Computed values

With PBEsol, we obtain for Sn$_{2}$Pb$_{3}$SSe$_{4}$ [R3m] (biaxially strained by -4.5% in the (0001) plane, cell otherwise fixed) a strain-induced change in total energy of 46.34 meV/atom and an average in-plane normal stress (+ tensile, − compressive) of -6.655 GPa.
With PET-OMat-S (machine-learned potential), we obtain for Sc4FeAl3 [P4/mmm] (+2.4% biaxial strain in the (001) plane, other dimensions held) a strain-induced change in total energy of 12.10 meV/atom and an average in-plane normal stress (+ tensile, − compressive) of 4.085 GPa.